Calculations on a C atom (in a molecule with no bond to the surface; bonded to 3 H and C; one of 3 alike) of intact adsorbed NEt3 on amorphous SiO2 with a surface OH density of 4.1 nm⁻² (areal coverage of 0.69 per square nanometer) with HSE06 ΔSCF on r²SCAN+rVV10 geometries (remark: not checked against measurements; one small patch, and a learned potential made the glass; the surface is metastable, as it has a lower form; at best metastable, as a reacted form is lower) yield a core-level C 1s binding-energy shift (relative to C bonded to 3 H and C in gaseous NEt3) of 0.00 eV.
With DFT-r2SCAN, we obtain for a free-standing 0.61 nm thick (111) film of CoSi2 (space group Fm-3m) (6 atomic layers, both faces Si-terminated and cut 0.77 Å above the next Co layer, with 8.2 O atoms/nm² adsorbed in an ordered layer on the top face) an electronic density of states D(EF) per atom of the conducting material of 0.553 states/(eV atom).
With r²SCAN with HSE06 band edges, we obtain for a substitutional B impurity at the O site (B_O) in α-gallium oxide (optimal growth conditions for doping, B at -1.53 eV and O at -3.34 eV on a chemical-potential scale where the pure elements are 0) (remark: an unsure finite-size correction; not checked against measurements) an E_f(q = +5, EF = E_VBM) of -10.25 eV and an E_f(q = +4, EF = E_VBM) of -8.37 eV.
Calculations on the reaction Mo((CH3)3CNH)((CH3)3CN)(NH2)* → Mo((CH3)3CN)2(NH2)* + H* on Mo/N-terminated β-Mo2N(001) with harmonic transition-state theory on optB88-vdW//rev-vdW-DF2 (remark: the same calculation in rev-vdW-DF2 missed its lab check on barriers; the program warned about an electronic state; the barrier may be too low, as DFT didn't follow the whole path) yield a log10 of the rate constant of the forward reaction in s⁻¹ at 200 °C of 7.2, a log10 of the rate constant of the forward reaction in s⁻¹ at 300 °C of 8.4, a log10 of the rate constant of the forward reaction in s⁻¹ at 400 °C of 9.2 and a log10 kb (s⁻¹ per site, unit coverages) at 300 °C of 3.8.